Computed values

Task: estimate the optB88-vdW result for Ta substituting for Al in MnAl (Pm-3m) (1 in 16).
Answer: density of states within about 0.4 eV of the Fermi level 1.102 states/eV per atom, spin polarisation near the Fermi level -60.77 % and largest spin moment on one atom 2.081 μB

Q: What does r2SCAN+SOC give for the (110) face of orthorhombic Mo2C (7.4 Å film)?
A: The density of states within about 0.2 eV of the Fermi level is 0.669 states/eV per atom.

Task: estimate the LDA result for W substituting for Ti in Ti6Al2O (Fm-3m) (1 in 24).
Answer: calculated gap between filled and empty levels 0.000 eV

Q: What does r²SCAN give for a neutral La interstitial in Ca2LaAl9 (C2/m) (36-atom cell)?
A: The largest shift of a host atom is 1.314 Å.

Task: estimate the PBEsol result for V2RhPt3 (No. 25).
Answer: elastic Debye temperature 388.1 K

Q: What does r²SCAN give for the Ga_Tl defect (site 1 of 2) in FrTlCl3 (No. 225) (1 in 8)?
A: The substitution energy is -1.46 eV.

Q: What does HSE06 give for Sc8P3Te3S (No. 166)?
A: The density of states within about 0.4 eV of the Fermi level is 0.383 states/eV per atom.

Q: What does optB86b-vdW give for the Li_Ni defect (site 3 of 3) in FeNi6 (No. 139) (16.7% Li)?
A: The density of states within about 0.4 eV of the Fermi level is 1.223 states/eV per atom, the spin polarisation near the Fermi level is -42.80 %, the net spin moment of the cell is 5.043 μB and the largest spin moment on one atom is 2.508 μB.

Q: What does r2SCAN+rVV10 give for the Ca_Nb defect (12-fold site) in Nb5Se4 (No. 87) (1 in 15)?
A: The density of states within about 0.4 eV of the Fermi level is 0.512 states/eV per atom.

Q: What does EV93 give for the O_Br defect in ordered Ca2NBr0.5I0.5 (No. 166) (1 in 4) (remark: doubtful)?
A: The net spin moment of the cell is 1.006 μB and the largest spin moment on one atom is 0.339 μB.

Task: estimate the DD-RSH-CAM result for the Fe_Ni defect in layered perovskite Rb2NiF4 (1 in 4).
Answer: calculated gap between filled and empty levels 6.629 eV, net spin moment of the cell 2 μB and largest spin moment on one atom 3.664 μB

Task: estimate the vdW-DF3-opt1 result for the H_i^× defect in Ba2Ca4Bi3F2 (No. 139) (33-atom cell, from the pure elements) (remark: doubtful: it includes the strain energy of another functional's geometry).
Answer: formation energy -1.07 eV